{"formula": "beta-GaS", "sg": "P6_3/mmc, No. 194", "xc": "DFT (LDA)", "elastic stiffness c33 [GPa]": 41.45, "elastic stiffness c44 [GPa]": 10.65, "Voigt-Reuss-Hill Poisson ratio ν_VRH": 0.247, "experimental value": "C33 36.4 GPa (β, neutron scattering), C44 9.96 GPa"}
{"formula": "ordered Sc0.5In0.5N", "sg": "R-3m, No. 166", "xc": "PW91", "elastic stiffness c33 [GPa]": 336.8, "elastic stiffness c44 [GPa]": 80.85, "Voigt-Reuss-Hill Poisson ratio ν_VRH": 0.256, "longitudinal sound velocity vl (polycrystalline) [km/s]": 7.085, "transverse acoustic velocity vT in polycrystalline form [km/s]": 4.059, "θD^el [K]": 580.4}
{"formula": "BaSrHfTiO6", "sg": "P4/nmm", "xc": "DFT-r2SCAN", "elastic stiffness c33 [GPa]": 345.2, "elastic stiffness c44 [GPa]": 106.1}
{"formula": "AlGaPSb", "sg": "P3m1, No. 156", "xc": "DFT-PBE", "elastic stiffness c33 [GPa]": 131.6, "elastic stiffness c44 [GPa]": 28.53, "Voigt-Reuss-Hill Poisson ratio ν_VRH": 0.250, "Vickers hardness (empirical model) [GPa]": 5.460, "longitudinal sound velocity vl (polycrystalline) [km/s]": 5.126, "transverse acoustic velocity vT in polycrystalline form [km/s]": 2.960}
{"formula": "Pb2Ti3S2", "sg": "R-3m, No. 166", "xc": "DFT (LDA)", "elastic stiffness c33 [GPa]": 119.2, "elastic stiffness c44 [GPa]": 28.60, "Voigt-Reuss-Hill Poisson ratio ν_VRH": 0.288, "longitudinal sound velocity vl (polycrystalline) [km/s]": 4.132, "transverse acoustic velocity vT in polycrystalline form [km/s]": 2.256, "θD^el [K]": 276.8}
{"formula": "ReSTe", "sg": "P-3m1", "xc": "PBE+D3(BJ)", "elastic stiffness c33 [GPa]": 74.55, "elastic stiffness c44 [GPa]": 0.61, "Voigt-Reuss-Hill Poisson ratio ν_VRH": 0.365}
{"formula": "Mg2AsCl", "sg": "P3m1", "xc": "r2SCAN+D3(BJ)", "elastic stiffness c33 [GPa]": 99.43, "elastic stiffness c44 [GPa]": 6.33}
{"formula": "WMoTe4", "sg": "P-6m2", "xc": "DFT (LDA)", "elastic stiffness c33 [GPa]": 53.53, "elastic stiffness c44 [GPa]": 27.47, "Voigt-Reuss-Hill Poisson ratio ν_VRH": 0.172}
{"formula": "Cd6SSe5", "sg": "R3, No. 146", "xc": "DFT-PBEsol", "elastic stiffness c33 [GPa]": 83.94, "elastic stiffness c44 [GPa]": 13.20, "Voigt-Reuss-Hill Poisson ratio ν_VRH": 0.369, "longitudinal sound velocity vl (polycrystalline) [km/s]": 3.644, "transverse acoustic velocity vT in polycrystalline form [km/s]": 1.662, "θD^el [K]": 184.7}
{"formula": "rhombohedral WS2", "xc": "GFN1-xTB (tight binding)", "elastic stiffness c33 [GPa]": 75.74, "elastic stiffness c44 [GPa]": 14.48, "Voigt-Reuss-Hill Poisson ratio ν_VRH": 0.243}
{"formula": "ZnCd2S3", "sg": "P3m1, No. 156", "case": "lattice parameters set to Cd2ZnSe3 values", "xc": "DFT-PBE", "elastic stiffness c33 [GPa]": 67.70, "elastic stiffness c44 [GPa]": 18.00, "Voigt-Reuss-Hill Poisson ratio ν_VRH": 0.227, "longitudinal sound velocity vl (polycrystalline) [km/s]": 3.741, "transverse acoustic velocity vT in polycrystalline form [km/s]": 2.223, "θD^el [K]": 242.8}
{"formula": "ordered ZnS0.5Se0.5", "sg": "P-4m2, No. 115", "xc": "RPBE", "elastic stiffness c33 [GPa]": 74.96, "elastic stiffness c44 [GPa]": 32.97, "Voigt-Reuss-Hill Poisson ratio ν_VRH": 0.319, "longitudinal sound velocity vl (polycrystalline) [km/s]": 4.516, "transverse acoustic velocity vT in polycrystalline form [km/s]": 2.330, "θD^el [K]": 275.1}